Calculated properties

trigonal Pd9Ba3SbP2 [#164] by DFT-r2SCAN => distance between the nearest palladium and phosphorus atoms 2.29 Å, distance between the nearest palladium and antimony atoms 2.64 Å, distance between the nearest barium and palladium atoms 3.03 Å
hexagonal CuPdBa [#187] by DFT-r2SCAN => distance between the nearest palladium and copper atoms 2.54 Å, distance between the nearest barium and palladium atoms 3.39 Å